First-principles data

ScBN2 (No. 156)
functional: PBE
remark: doubtful
electron effective mass: 0.93 electron masses

sodium bromide (NaBr) (No. 225), at the lattice parameters of AgBr
functional: r2SCAN
electron effective mass: 0.32 electron masses